| Compound | Symmetry | System | Theory | Remark | Result |
|---|---|---|---|---|---|
| rutile TaO2 | - | Vac_O migration, path: the easiest that leads in all three directions | r2SCAN on a learned potential's paths | - | migration barrier in all three directions 1.36 eV |
| Rh2Al5 | P6_3/mmc, hexagonal | isolated Sn impurity | r²SCAN | it replaces Al | heat of solution at saturation 0.90 eV; change of volume 6.2 Å³ per solute atom |
| (011)-oriented V2SiO5 surface | Fddd, orthorhombic | outermost layer half a plane of V, subsurface O, from the bulk band edges | HSE06 | - | ionization energy 6.40 eV |
| 3C-SiC | F-43m, cubic | H_i–N_C | r²SCAN | - | metastable transition level above valence band (+2/+1) 1.43 eV; metastable transition level above valence band (+1/0) 0.09 eV |